crystal  system  theory  remark  minimum P-Co distance from the solute [angstrom]  minimum P-Ta distance from the solute [angstrom]  minimum P-Si distance from the solute [angstrom]  Bader partial charge of the P impurity atom [e]  phosphorus solute atomic volume from Voronoi analysis [Å3]
P-for-Si substitution at the Si-terminated CoSi2(111)/Ta-terminated TaN(0001) (WC-type) CSL interface  most energetically favourable site, 1 impurity atom per 0.86 nm², cell matching 7:12, misorientation 10.9°, strain on TaN -2.2%/-2.2%  DFT (r2SCAN)  an idealized interface, with no sites tried inside the TaN  2.12  2.36  2.43  -0.75  13.3